Y3Te4 (space group C2/m) / r2SCAN+rVV10 / 44 component of the elastic stiffness tensor in Voigt notation: 24.7 GPa / 55 component of the elastic stiffness tensor in Voigt notation: 30.7 GPa / 66 component of the elastic stiffness tensor in Voigt notation: 38.2 GPa / 15 component of the elastic stiffness tensor in Voigt notation: 0.8 GPa / 25 component of the elastic stiffness tensor in Voigt notation: -7.9 GPa / 35 component of the elastic stiffness tensor in Voigt notation: 16.9 GPa
TiMn4Sn (space group F-43m) / DFT-r2SCAN / 11 component of the elastic stiffness tensor in Voigt notation: 125 GPa / 12 component of the elastic stiffness tensor in Voigt notation: 22.6 GPa / 44 component of the elastic stiffness tensor in Voigt notation: 70.6 GPa
PtAsSe4 (space group C2/m) / r2SCAN+rVV10 / 11 component of the elastic stiffness tensor in Voigt notation: 41.3 GPa / 12 component of the elastic stiffness tensor in Voigt notation: 23.4 GPa / 13 component of the elastic stiffness tensor in Voigt notation: 31.3 GPa / 22 component of the elastic stiffness tensor in Voigt notation: 129 GPa / 23 component of the elastic stiffness tensor in Voigt notation: 42.6 GPa / 33 component of the elastic stiffness tensor in Voigt notation: 79.9 GPa
La2Pd3Ga4Al (space group P-4m2) / DFT-r2SCAN / 11 component of the elastic stiffness tensor in Voigt notation: 143 GPa / 12 component of the elastic stiffness tensor in Voigt notation: 64.6 GPa / 13 component of the elastic stiffness tensor in Voigt notation: 91.1 GPa / 33 component of the elastic stiffness tensor in Voigt notation: 136 GPa / 44 component of the elastic stiffness tensor in Voigt notation: 36.0 GPa / 66 component of the elastic stiffness tensor in Voigt notation: 15.7 GPa
SnF3 (space group C2/c) / DFT-r2SCAN / 11 component of the elastic stiffness tensor in Voigt notation: 42.5 GPa / 12 component of the elastic stiffness tensor in Voigt notation: 1.8 GPa / 13 component of the elastic stiffness tensor in Voigt notation: 4.3 GPa / 22 component of the elastic stiffness tensor in Voigt notation: 32.8 GPa / 23 component of the elastic stiffness tensor in Voigt notation: 12.0 GPa / 33 component of the elastic stiffness tensor in Voigt notation: 24.8 GPa
BaSrAl (space group I4mm) / DFT-r2SCAN / 11 component of the elastic stiffness tensor in Voigt notation: 32.5 GPa / 12 component of the elastic stiffness tensor in Voigt notation: 12.7 GPa / 13 component of the elastic stiffness tensor in Voigt notation: 11.0 GPa / 33 component of the elastic stiffness tensor in Voigt notation: 21.3 GPa / 44 component of the elastic stiffness tensor in Voigt notation: 10.9 GPa / 66 component of the elastic stiffness tensor in Voigt notation: 19.7 GPa
Ba3CrN4 (space group Pnma) / DFT-r2SCAN / 11 component of the elastic stiffness tensor in Voigt notation: 152 GPa / 12 component of the elastic stiffness tensor in Voigt notation: 59.6 GPa / 13 component of the elastic stiffness tensor in Voigt notation: 51.6 GPa / 22 component of the elastic stiffness tensor in Voigt notation: 86.3 GPa / 23 component of the elastic stiffness tensor in Voigt notation: 62.7 GPa / 33 component of the elastic stiffness tensor in Voigt notation: 117 GPa
Sc2Cu2Zn (space group P4/mbm) / DFT-r2SCAN / 11 component of the elastic stiffness tensor in Voigt notation: 133 GPa / 12 component of the elastic stiffness tensor in Voigt notation: 72.4 GPa / 13 component of the elastic stiffness tensor in Voigt notation: 75.8 GPa / 33 component of the elastic stiffness tensor in Voigt notation: 124 GPa / 44 component of the elastic stiffness tensor in Voigt notation: 36.6 GPa / 66 component of the elastic stiffness tensor in Voigt notation: 39.7 GPa
ScZr2PdCu2Al3 (space group Amm2) / DFT-r2SCAN / 44 component of the elastic stiffness tensor in Voigt notation: 62.1 GPa / 55 component of the elastic stiffness tensor in Voigt notation: 90.3 GPa / 66 component of the elastic stiffness tensor in Voigt notation: 90.7 GPa
CaY5 (space group Cm) / DFT-r2SCAN / 46 component of the elastic stiffness tensor in Voigt notation: 0.5 GPa
MgMn3TiO8 (space group C2/m) / r2SCAN+U / 44 component of the elastic stiffness tensor in Voigt notation: 24.5 GPa / 55 component of the elastic stiffness tensor in Voigt notation: 32.3 GPa / 66 component of the elastic stiffness tensor in Voigt notation: 107 GPa / 15 component of the elastic stiffness tensor in Voigt notation: 0.6 GPa / 25 component of the elastic stiffness tensor in Voigt notation: 1.9 GPa / 35 component of the elastic stiffness tensor in Voigt notation: 2.2 GPa
Ti4Fe7Ge6 (space group Im-3m) / DFT-r2SCAN / 11 component of the elastic stiffness tensor in Voigt notation: 194 GPa / 12 component of the elastic stiffness tensor in Voigt notation: 92.4 GPa / 44 component of the elastic stiffness tensor in Voigt notation: 68.4 GPa
Ca5Zr3F22 (space group P21212) / DFT-r2SCAN / 44 component of the elastic stiffness tensor in Voigt notation: 67.3 GPa / 55 component of the elastic stiffness tensor in Voigt notation: 32.7 GPa / 66 component of the elastic stiffness tensor in Voigt notation: 41.0 GPa
Sr2YMnS5 (space group Cmc21) / DFT-r2SCAN / 11 component of the elastic stiffness tensor in Voigt notation: 111 GPa / 12 component of the elastic stiffness tensor in Voigt notation: 31.7 GPa / 13 component of the elastic stiffness tensor in Voigt notation: 34.7 GPa / 22 component of the elastic stiffness tensor in Voigt notation: 60.0 GPa / 23 component of the elastic stiffness tensor in Voigt notation: 37.1 GPa / 33 component of the elastic stiffness tensor in Voigt notation: 67.2 GPa
YTa3O9 (space group P1) / DFT-r2SCAN / 45 component of the elastic stiffness tensor in Voigt notation: 3.5 GPa / 46 component of the elastic stiffness tensor in Voigt notation: 3.4 GPa / 56 component of the elastic stiffness tensor in Voigt notation: 1.1 GPa
LaMg2Sn2 (space group I4/mmm) / DFT-r2SCAN / 11 component of the elastic stiffness tensor in Voigt notation: 90.0 GPa / 12 component of the elastic stiffness tensor in Voigt notation: 34.9 GPa / 13 component of the elastic stiffness tensor in Voigt notation: 37.3 GPa / 33 component of the elastic stiffness tensor in Voigt notation: 82.8 GPa / 44 component of the elastic stiffness tensor in Voigt notation: 16.4 GPa / 66 component of the elastic stiffness tensor in Voigt notation: 33.1 GPa
MgBi2 (space group C2/m) / r2SCAN+rVV10 / 46 component of the elastic stiffness tensor in Voigt notation: 0.4 GPa
FeB2O4 (space group P-1) / r2SCAN+U / 45 component of the elastic stiffness tensor in Voigt notation: 8.9 GPa / 46 component of the elastic stiffness tensor in Voigt notation: 1.8 GPa / 56 component of the elastic stiffness tensor in Voigt notation: -37.9 GPa
Hf2Se3S (space group Pmn21) / r2SCAN+rVV10 / 44 component of the elastic stiffness tensor in Voigt notation: 6.9 GPa / 55 component of the elastic stiffness tensor in Voigt notation: 7.3 GPa / 66 component of the elastic stiffness tensor in Voigt notation: 51.4 GPa
Sm2Zn(SO4)2(TeO3)2 (space group P-1) / DFT-r2SCAN / 45 component of the elastic stiffness tensor in Voigt notation: 4.5 GPa / 46 component of the elastic stiffness tensor in Voigt notation: -3.6 GPa / 56 component of the elastic stiffness tensor in Voigt notation: 9.6 GPa
kieserite-type CoSO4·H2O / r2SCAN+U / 11 component of the elastic stiffness tensor in Voigt notation: 147 GPa / 12 component of the elastic stiffness tensor in Voigt notation: 68.2 GPa / 13 component of the elastic stiffness tensor in Voigt notation: 39.4 GPa / 22 component of the elastic stiffness tensor in Voigt notation: 86.0 GPa / 23 component of the elastic stiffness tensor in Voigt notation: 31.2 GPa / 33 component of the elastic stiffness tensor in Voigt notation: 82.7 GPa
Ag2NiMn2S6 (space group C2/m) / DFT-r2SCAN / 11 component of the elastic stiffness tensor in Voigt notation: 110 GPa / 12 component of the elastic stiffness tensor in Voigt notation: 31.7 GPa / 13 component of the elastic stiffness tensor in Voigt notation: 32.8 GPa / 22 component of the elastic stiffness tensor in Voigt notation: 103 GPa / 23 component of the elastic stiffness tensor in Voigt notation: 27.4 GPa / 33 component of the elastic stiffness tensor in Voigt notation: 138 GPa
Ca3MnO4 (space group C2/m) / r2SCAN+U / 44 component of the elastic stiffness tensor in Voigt notation: 77.1 GPa / 55 component of the elastic stiffness tensor in Voigt notation: 76.2 GPa / 66 component of the elastic stiffness tensor in Voigt notation: 67.5 GPa / 15 component of the elastic stiffness tensor in Voigt notation: 0.5 GPa / 25 component of the elastic stiffness tensor in Voigt notation: 4.1 GPa / 35 component of the elastic stiffness tensor in Voigt notation: -3.9 GPa
Mg4Ag2In5 (space group P2/m) / DFT-r2SCAN / 46 component of the elastic stiffness tensor in Voigt notation: -1.4 GPa
Hf2NiSi2 (space group C2/m) / DFT-r2SCAN / 11 component of the elastic stiffness tensor in Voigt notation: 268 GPa / 12 component of the elastic stiffness tensor in Voigt notation: 142 GPa / 13 component of the elastic stiffness tensor in Voigt notation: 129 GPa / 22 component of the elastic stiffness tensor in Voigt notation: 265 GPa / 23 component of the elastic stiffness tensor in Voigt notation: 120 GPa / 33 component of the elastic stiffness tensor in Voigt notation: 269 GPa
SrLaIn2 (space group P4/mmm) / DFT-r2SCAN / 11 component of the elastic stiffness tensor in Voigt notation: 79.1 GPa / 12 component of the elastic stiffness tensor in Voigt notation: 7.7 GPa / 13 component of the elastic stiffness tensor in Voigt notation: 35.2 GPa / 33 component of the elastic stiffness tensor in Voigt notation: 55.3 GPa / 44 component of the elastic stiffness tensor in Voigt notation: 36.2 GPa / 66 component of the elastic stiffness tensor in Voigt notation: 10.3 GPa
Ca2PtSn2 (space group C2/m) / DFT-r2SCAN / 11 component of the elastic stiffness tensor in Voigt notation: 103 GPa / 12 component of the elastic stiffness tensor in Voigt notation: 34.2 GPa / 13 component of the elastic stiffness tensor in Voigt notation: 42.4 GPa / 22 component of the elastic stiffness tensor in Voigt notation: 113 GPa / 23 component of the elastic stiffness tensor in Voigt notation: 48.5 GPa / 33 component of the elastic stiffness tensor in Voigt notation: 96.9 GPa
BaIr2In2 (space group I4/mmm) / DFT-r2SCAN / 11 component of the elastic stiffness tensor in Voigt notation: 143 GPa / 12 component of the elastic stiffness tensor in Voigt notation: 56.1 GPa / 13 component of the elastic stiffness tensor in Voigt notation: 87.1 GPa / 33 component of the elastic stiffness tensor in Voigt notation: 164 GPa / 44 component of the elastic stiffness tensor in Voigt notation: 38.7 GPa / 66 component of the elastic stiffness tensor in Voigt notation: 16.6 GPa
Fe14O15 (space group P-1) / r2SCAN+U / 44 component of the elastic stiffness tensor in Voigt notation: 61.9 GPa / 55 component of the elastic stiffness tensor in Voigt notation: 60.4 GPa / 66 component of the elastic stiffness tensor in Voigt notation: 65.3 GPa / 14 component of the elastic stiffness tensor in Voigt notation: 6.0 GPa / 15 component of the elastic stiffness tensor in Voigt notation: -6.2 GPa / 16 component of the elastic stiffness tensor in Voigt notation: -12.1 GPa
Ni7InP2 (space group I4/mmm) / DFT-r2SCAN / 11 component of the elastic stiffness tensor in Voigt notation: 280 GPa / 12 component of the elastic stiffness tensor in Voigt notation: 153 GPa / 13 component of the elastic stiffness tensor in Voigt notation: 141 GPa / 33 component of the elastic stiffness tensor in Voigt notation: 284 GPa / 44 component of the elastic stiffness tensor in Voigt notation: 81.8 GPa / 66 component of the elastic stiffness tensor in Voigt notation: 67.9 GPa
NiAs-type PtSn (space group P63/mmc) / DFT-r2SCAN / 11 component of the elastic stiffness tensor in Voigt notation: 188 GPa / 12 component of the elastic stiffness tensor in Voigt notation: 136 GPa / 13 component of the elastic stiffness tensor in Voigt notation: 91.3 GPa / 33 component of the elastic stiffness tensor in Voigt notation: 311 GPa / 44 component of the elastic stiffness tensor in Voigt notation: 62.0 GPa
Sc2HfCuAu2Zn3 (space group Amm2) / DFT-r2SCAN / 44 component of the elastic stiffness tensor in Voigt notation: 37.8 GPa / 55 component of the elastic stiffness tensor in Voigt notation: 69.9 GPa / 66 component of the elastic stiffness tensor in Voigt notation: 76.8 GPa